We ran r2SCAN, for one domain at 0 K on RbNbB2O6 in Pmn21 and found that its magnitude of d33 along [001] is 2.0 pC/N. We ran r2SCAN, for one domain at 0 K on beta-NaFeO2-type lithium selenoindate and found that its magnitude of d33 along [001] is 5.6 pC/N. When Ca3Mg3Te2O12 in No. 146 is calculated with r2SCAN, for one domain at 0 K, the magnitude of d33 along [001] is 13.2 pC/N. When Ba3Nd2Y2O9 in R32 is calculated with r2SCAN, for one domain at 0 K, the magnitude of d33 along [001] is 0.0 pC/N. When Ba3Ti2O7 in No. 42 is calculated with r2SCAN, for one domain at 0 K, the magnitude of d33 along [001] is 23.7 pC/N. When HoCuSnCl6 in No. 146 is calculated with r2SCAN, for one domain at 0 K, the magnitude of d33 along [001] is 45.3 pC/N. We ran a symmetry test for piezoelectricity on HoCuS2 in No. 62 and found that its magnitude of d33 along [001] is 0.0 pC/N, its largest squared coupling factor of the longitudinal thickness mode is 0.0 %, its piezoelectric charge coefficient d33 along the direction of its maximum is 0.0 pC/N, its piezoelectric coefficient e33 along the direction of its maximum is 0.00 C/m2, its maximum effective transverse piezoelectric coefficient e31,f is 0.00 C/m2 and its highest longitudinal piezoelectric g constant is 0 mV m/N. When Li2HgBr4 in I-42m is calculated with PBEsol, for one domain at 0 K, the magnitude of d33 along [001] is 0.0 pC/N. When NaAlSiS4 in I-4 is calculated with r2SCAN, for one domain at 0 K, the magnitude of d33 along [001] is 0.0 pC/N. We ran r2SCAN, for one domain at 0 K on Li2TiO3 (lithium metatitanate) in No. 44 and found that its magnitude of d33 along [001] is 29.5 pC/N. We ran r2SCAN, for one domain at 0 K on weberite-type Sm3NbO7 in No. 20 and found that its magnitude of d33 along [001] is 0.0 pC/N. We ran r2SCAN, for one domain at 0 K on BaGaO(BO3) in P3 and found that its magnitude of d33 along [001] is 50.8 pC/N.